Simulation summary

Q: What does rMS-RPBEl give for FeB-type ZrGe ((001) in-plane biaxial strain of -1.5%)?
A: The electronic density of states near the Fermi level (within about 0.2 eV) is 0.222 states/eV per atom.